Calculated properties

optB88-vdW gives Mg4Pd9AuP4 (Cmmm) (middle pair) a density of states N(E) averaged over approximately E_F ± 0.4 eV of 0.256 states/eV per atom.
DFT-HSE06 predicts that a La2TaN3O(100) slab (Immm, orthorhombic) (4.0 Å thick layer) has a calculated E_g of 2.2 eV.